DFT results

## As1 Nb1 Si1 [P4/nmm, No. 129], DFT-r2SCAN optimised crystal structure
r²SCAN + Boltzmann transport with a constant mean free path results
remark: not checked against measurements
transverse Lorentz-force magnetoresistance Δρ/ρ (mean over three axes, B × MFP = 100 T nm): 6.0 %
transverse Lorentz-force magnetoresistance Δρ/ρ (mean over three axes, B × MFP = 1000 T nm): 160 %
longitudinal Lorentz-force magnetoresistance Δρ/ρ0 (three-axis mean, B × mean free path = 100 T nm): 2.5 %
longitudinal Lorentz-force magnetoresistance Δρ/ρ0 (three-axis mean, B × mean free path = 1000 T nm): 28 %

## clean Ru(0001), ordered monolayer of the thiol C6H6S (R-SH → RS* + ½ H2, R = phenyl), surface density 4.54 molecules per nm², 2 in each cell
BEEF-vdW on rev-vdW-DF2 geometries results
remark: this kind of calculation missed its lab check; such changes were mostly too negative
change in work function after coating (Δφ): -2.01 eV

## monoclinic ZrO2 [P21/c], Mo on Zr's site, net spin 1 μB at charge +1 and 2 μB at charge 0
HSE06 hybrid DFT results
remark: the host also self-traps holes; such energies were too low in their lab check
vertical luminescence energy for valence-band hole capture, initial defect charge 0: 1.69 eV
vertical absorption energy for exciting a valence band electron to the defect at charge +1: 3.74 eV

## layered hexagonal (held flat) Al0.75Sc0.25N with O on 12.5% of anion sites and compensating vacancies on 4.17% of cation sites, σ = 0, single SQS configuration, Al34Sc12N42O6
r²SCAN+rVV10 results
average Bader charge of Al: 2.52 e
average Bader charge of Sc: 1.90 e
average Bader charge of N: -2.34 e
average Bader charge of O: -1.68 e

## B-doped 4H-SiC (P6₃mc, 1.0×10²¹ cm⁻³, 2.08% of C sites substituted), neutral dopant in a periodic supercell, quasi-cubic site with 4 Si neighbors, undoped r2SCAN lattice parameters, 3m site symmetry, without SOC
LAK on r²SCAN geometries results
remark: not checked against measurements; another form is close in energy, and other methods may prefer it
change in energy with doping of the lowest level split from the top of the valence band, for minority spin: -0.346 eV
minority-spin spectral weight of the lowest level of the split valence band edge: 23 %
doping-induced shift of the second-lowest level of the split valence band edge (minority spin): 0.237 eV
spectral weight of the second-lowest VBM-derived level (minority spin): 74 %

## Ca1 Si1 [Cmcm, No. 63], complex of one Si atom on an Ca site and one Ca vacancy
RPBE results
remark: the same calculation in r2SCAN missed its lab check on diffusion in compounds
effective defect formation energy in the stoichiometric compound at 300 °C: 3.05 eV

## wurtzite AlN [P63mc], Re on Al's site
HSE06 hybrid DFT results
dNN(Re–N) at q = -2: 1.85 angstrom
rhenium displacement from the lattice site in the -2 charge state: 0.65 angstrom

## bare Ru(0001) versus methylated amorphous SiO2 (a model of SiOCH), with 2.8 Si-CH3 and 1.4 OH per nm², initial uptake of bis(ethylcyclopentadienyl)ruthenium after the inhibitor butylamine (100 Pa; a full layer wherever it stays), precursor at 10 Pa
transition-state theory on r²SCAN+rVV10 (no better than guessing on published processes) results
remark: this method missed its lab check on sticking probabilities; first steps on ideal surfaces, not a film's selectivity; one patch of a glass that a learned potential made; the slab may have a lower form; this approach missed its lab check on selectivity; uptake on Ru(0001) is rough; uptake on SiOCH may be too high
decadic logarithm of the uptake rate ratio r(Ru(0001))/r(SiOCH) at 250 °C: 14.0
decadic logarithm of the uptake rate ratio r(Ru(0001))/r(SiOCH) at 350 °C: 10.9

## gas-phase reaction SiH2(NMe2)2 → Si(NMe2)2 + H2
CCSD(T)//PBE0-D3(BJ) results
remark: the same calculation in ωB97M-V missed its lab check
ΔH‡_298K for a single step: 301.5 kJ/mol

## Sc-doped wurtzite AlN with Sc on 29.2% of cation sites, σ = 0, single SQS configuration, Al34Sc14N48
r²SCAN+rVV10 results
mean Z* of Al normal to the c axis: 2.62 e
mean Born dynamical charge of Al along [0001] or [001] (c axis): 2.74 e
mean Z* of Sc normal to the c axis: 2.99 e
mean Born dynamical charge of Sc along [0001] or [001] (c axis): 3.24 e
mean Z* of N normal to the c axis: -2.73 e
mean Born dynamical charge of N along [0001] or [001] (c axis): -2.88 e

## Ga1 In1 O4 Zn1 [P2/m, No. 10], Al_Ga–Zn_Ga complex, Ga and Zn ordered in rows, charge 0, spin 1/2, about Cs symmetry, nucleus: O with 1 Al at 1.93 Å and 3 Zn at 1.99 to 2.00 Å, 2.51 Å from the atom with the most spin
r²SCAN on HSE06 geometries results
remark: in a test radical the isotropic part was over 25% off the all-electron value
isotropic part of the ¹⁷O hyperfine tensor: -18.7 MHz
¹⁷O dipolar hyperfine coupling T (A∥ = a_iso + 2T): -20.2 MHz

## clean monoclinic HfO2(-111) slab, surface Hf atom (bonded to 6 O, and to N of the adsorbate; 1.1 Å below the adsorbate-free surface's top heavy atom) beside intact adsorbed SiMe2(NMe2)2, adsorbed at a surface density of 0.76 × 10¹⁴ per cm²
PBEsol ΔSCF on r²SCAN+rVV10 geometries results
remark: its lab check passed, but had no case like this; at best metastable, as a reacted form is lower; less sure for a transition metal in a compound
ΔBE(Hf 4f7/2) vs. the substrate peak: 0.17 eV

## In1 P1, N_i center, using elemental reference phases for the atomic chemical potentials
HSE06 hybrid DFT results
remark: a lower state may be missing; not checked against measurements
ΔHf (EF = E_VBM + Eg/2): 2.81 eV
lowest-formation-energy charge state at midgap: 0.00 e
defect formation energy at the valence band maximum (q = +1): 2.29 eV
defect formation energy at the valence band maximum (q = 0): 2.81 eV

## an isolated pair of neutral Zr and I atoms, lowest electronic state found, relative to the separate atoms
scalar-relativistic MP2 results
remark: not checked against measurements
interatomic potential at 1.5 Å: 39.26 eV
interatomic potential at 1.6 Å: 25.97 eV
interatomic potential at 1.8 Å: 9.718 eV

## Al(CH3CH(CH2)CH3)I* and I* formation from Al(CH3CH(CH2)CH3)I2* on the Al3Sc(111) surface terminated by aluminum and scandium
rev-vdW-DF2 results
remark: this method missed its lab check
transition-state energy relative to the adsorbed reactant: 0.09 eV
TS energy vs. gas-phase reactant: -2.36 eV

## the gas-phase dissociation AlH(OMe) → Al(OMe) + H
r²SCAN-D4//ωB97X-D3(BJ) results
remark: not checked against measurements
BDE at 0 K: 1.66 eV

## hydroxylated α-Al2O3(0001) surface with 15.3 bridging OH groups per nm², surface O atom (bonded to H and 2 Al, and to Br of the adsorbate; donating 2 H bonds to O; 0.1 Å above the adsorbate-free surface's top heavy atom) beside intact adsorbed BrF3, adsorbed at a surface density of 0.73 × 10¹⁴ per cm²
PBEsol ΔSCF on r²SCAN+rVV10 geometries results
remark: its lab check passed, but had no case like this
O 1s XPS peak position on a binding-energy scale zeroed at the adsorbate-free surface's vacuum level and calibrated with one measured line: 536.16 eV
ΔBE(O 1s) vs. the substrate peak: 1.82 eV

## gaseous BMe2(OH2)⁻, in loosely held pieces, anion of: aquadimethylboron
ωB97M-V//ωB97X-D3(BJ) results
spin multiplicity of the lowest electronic state: 1

## amorphous HfO2 on amorphous In2O3, mean line of the regular O atoms inside the amorphous HfO2 in a stack
PBEsol on HSE06 geometries results
remark: one small model of the interface
SD of the initial-state O 1s CLS over atomic sites: 0.23 eV

## the gas-phase reaction BH2(OiPr) → BH3 + Me2CO
ωB97M(2)//PBE0-D3(BJ) results
remark: not checked against measurements; the saddle lies below the separated products
ΔH‡_298K for a single step: 187.6 kJ/mol

## tetragonal (P42/nmc) Hf0.5Zr0.5O2:Er with Er at a cation-site fraction of 18.8% and compensating V_O at an O-site fraction of 4.69%, σ = 0, single SQS configuration, Hf13Zr13Er6O61
r²SCAN+rVV10 results
remark: the tetragonal cell is distorted, and is tetragonal only on average; nearer to cubic than to tetragonal
average Bader charge of Er: 2.23 e
average Bader charge of Hf: 2.73 e
average Bader charge of Zr: 2.69 e
average Bader charge of O: -1.37 e

## pristine NiSi(010) in the Pnma setting with b as the smallest lattice parameter, surface Si atom (bonded to 4 Ni, and to Cl and Ti of the adsorbate; level with the adsorbate-free surface's top heavy atom; one of 2 alike) beside reacted TiCl4 (split into Cl3Ti (on Ni and Si) and Cl (on Si)), adsorbed at a surface density of 0.89 × 10¹⁴ per cm²
PBEsol ΔSCF on r²SCAN+rVV10 geometries results
remark: its lab check passed, but had no case like this; the thin slab distorts; the surface is metastable, as it has a lower form; other products may be lower
silicon 2p3/2 electron binding energy below the Fermi level after calibration against a single experimental peak: 100.04 eV
ΔBE(Si 2p3/2) vs. the substrate peak: 0.27 eV

## Si, Zn_Si–Zn_Si complex, charge -1, spin 1/2, about C2h symmetry, nucleus: Zn with 3 Si at 2.33 to 2.38 Å and 1 Zn at 2.87 Å, part of the defect, 2.38 Å from the atom with the most spin, mean of 2 alike
HSE06 hybrid DFT results
remark: probably depends on the cell's size; the isotropic part lacks core polarization
smallest-magnitude principal value of the ⁶⁷Zn hyperfine tensor: -3.24 MHz
principal component of A(⁶⁷Zn) with the second-largest absolute value: -19.7 MHz
largest-magnitude principal value of the ⁶⁷Zn hyperfine tensor: -23.2 MHz

## clean W(110), reaction MoCl5 → MoCl4* + Cl* at a full inhibitor layer of iodoethane (bound by EtI → C2H4* + I* + ½ H2; 2.7 per nm²), less one molecule per cell,, 1.48 nm² supercell, gas pressure 10 Pa
transition-state theory on rev-vdW-DF2//r²SCAN+rVV10 results
remark: not checked against measurements; an unconfirmed saddle; its electronic state is in doubt; the inhibitors move aside, over an unknown barrier; the product can fall back, so it assumes a further step that takes 1 s; the reference layer relaxed to a lower form; with estimated vibrations
log10(net TOF / s⁻¹) at 250 °C, without competing reactions: -0.2
log10(net TOF / s⁻¹) at 400 °C, without competing reactions: 0.0
log10(net TOF / s⁻¹) at 550 °C, without competing reactions: 0.2